First-principles data

[RPBE on PBEsol geometries] Ta (elemental tantalum) in #229, Sb on Ta's site at the 1/2⟨111⟩ 71° mixed dislocation, b = 1/2⟨111⟩, line direction ⟨111⟩, slip plane (110), defect spacing of 8.5 Å along the line (remark: the same calculation in r2SCAN missed its lab check): binding energy to the dislocation (positive if they attract) = 0.30 eV
[r2SCAN] Si (elemental silicon) in #227, interstitial K at the perfect 60° dislocation, Burgers vector 1/2⟨110⟩, line along ⟨110⟩, glide plane (111), core structure: glide set, with a 5/7 ring and its core atoms paired along the line, one defect per 15.4 Å of line (remark: this method missed its lab check): binding energy to the dislocation (positive if they attract, Fermi level 0.21 eV above the valence band) = 4.51 eV, binding energy to the dislocation (positive if they attract, Fermi level 0.34 eV above the valence band) = 4.51 eV
[r2SCAN] SiC (carborundum) in #216, S on C's site at the Si core of the 30° Shockley partial, Burgers vector 1/6⟨112⟩, line along ⟨110⟩, glide plane (111), core structure: glide set, with its core atoms paired along the line, one defect per 12.3 Å of line (remark: this method missed its lab check in Si): binding energy to the dislocation (positive if they attract, charge +2) = 0.81 eV